Calculated properties

[SevenNet-0+D3(BJ) (machine-learned potential)] Ca₂Cs₂H₂Cl₃F (#12): total-energy difference E − E(ordered Fmmm) = 13.45 meV per atom
[WC] AuIn2 (Fm-3m): DOS near EF (about ±0.2 eV) = 0.345 states/eV per atom, Fermi-surface average of vF = 11.57 10⁵ m/s
[N12] SrPbPBr (#160): bulk modulus = 21 GPa
[MACE-MPA-0 (machine-learned potential)] WMo2Ni (P4/mmm): bulk modulus = 275 GPa